DFT results

formula, space group, theory, imaginary part of the interband dielectric function at 3 eV, imaginary part of the interband dielectric function at 5 eV
SrPdAu, No. 74, r2SCAN, 7.8, 4.2
La2AgGa4Al3, P-4m2, r2SCAN, 17, 7.1